Computed values

compound	system	theory	remark	standard Gibbs energy change at 25 °C [kJ mol⁻¹]
aqueous conversion of [Ce(C3H2O4)(OH)(H2O)4]⁺ (distorted pentagonal bipyramidal, singlet, ligand bound by 2 carboxyl O) to [Ce(C3H3O4)(OH)2(H2O)5]⁺ (dodecahedral, singlet, ligand bound by 1 carboxyl O, protonated at carboxyl O)	balanced by liquid water; ligand, in any protonation state: malonate	LC-ωPBE-D3(BJ)/SMD//B3LYP-D4 with no outer waters	not checked against measurements	32.9
aqueous conversion of [Mn(C2H7NO)(OH)(H2O)3]⁺ (octahedral, sextet, ligand bound by 1 alcohol OH and 1 amine N, protonated at coordinated alcohol O) to [Mn(C2H7NO)(OH)(H2O)4]⁺ (octahedral, sextet, ligand bound by 1 amine N, protonated at alcohol O)	balanced by liquid water; ligand, in any protonation state: ethanolamine	PBE0-D3(BJ)/SMD//B3LYP-D4 with no outer waters	not checked against measurements	-1.2
aqueous conversion of [ReO3(C2HO4)(H2O)2] (distorted octahedral, singlet, ligand bound by 1 carboxyl O, protonated at carboxyl O) to [ReO3(C2HO4)(H2O)] (octahedral, singlet, ligand bound by 2 carboxyl O, protonated at carboxyl O)	balanced by liquid water; ligand, in any protonation state: oxalate	r²SCAN-D4/SMD//B3LYP-D4 with no outer waters	not checked against measurements	-11.9
the aqueous conversion of [Ru(C6H4O2)2(OH)(H2O)]²⁻ (octahedral, doublet, ligand bound by 4 phenolic O) to [Ru(C6H4O2)2(OH)(H2O)2]²⁻ (octahedral, doublet, ligand bound by 3 phenolic O)	balanced by liquid water; ligand, in any protonation state: catecholate	LC-ωPBE-D3(BJ)/SMD//B3LYP-D4 with no outer waters	not checked against measurements	37.4